DFT results

* tetragonal chromium orthoniobate (I4$_{1}$md, #109): derived from the RPA on the spins' coupling (on r2SCAN+U's orbitals) (remark: too small to rank the orders) RPA energy of the ferromagnetic state relative to the most stable antiparallel order 0.4 meV per magnetic atom
* CoH6C4O6 (P21/c): derived from the RPA on the spins' coupling (on r2SCAN+U's orbitals) (remark: too small to rank the orders) RPA energy of the ferromagnetic state relative to the most stable antiparallel order 4 meV per magnetic atom
* TbCrO4 (I41/a): derived from the RPA on the spins' coupling (on r2SCAN+U's orbitals) RPA energy of the ferromagnetic state relative to the most stable antiparallel order 8.1 meV per magnetic atom
* MnC4H2N8·6H2O (P-1, triclinic): derived from the RPA on the spins' coupling (on r2SCAN+U's orbitals) (remark: too small to rank the orders) RPA energy of the ferromagnetic state relative to the most stable antiparallel order 0.0 meV per magnetic atom
* CrOF (Pmn21): derived from the RPA on the spins' coupling (on r2SCAN+U's orbitals) RPA energy of the ferromagnetic state relative to the most stable antiparallel order 11 meV per magnetic atom
* cubic NiMg$_{3}$O$_{4}$ (Pm-3m, #221): derived from the RPA on the spins' coupling (on r2SCAN+U's orbitals) RPA energy of the ferromagnetic state relative to the most stable antiparallel order 135 meV per magnetic atom
* orthorhombic RhFeZnO$_{4}$ (Imma, #74): derived from the RPA on the spins' coupling (on r2SCAN+U's orbitals) (remark: too small to rank the orders) RPA energy of the ferromagnetic state relative to the most stable antiparallel order 2 meV per magnetic atom
* trigonal Cr$_{2}$MnO$_{8}$ (P-3, #147): derived from the RPA on the spins' coupling (on r2SCAN+U's orbitals) (remark: too small to rank the orders) RPA energy of the ferromagnetic state relative to the most stable antiparallel order 0.3 meV per magnetic atom